Simulation summary

[r²SCAN+rVV10] bare cubic TaN(100), distorted, reaction hexyne → C6H9* + H* (by C-H scission, with the H going to the surface's N; hexyne = 3-hexyne), 1.54 nm² surface unit cell (remark: a structure isn't fully relaxed; other bonds change too; the ideal slab's distortion is peculiar to this cell): H-N distance of the bond formed in the reaction, in the product geometry = 1.03 angstrom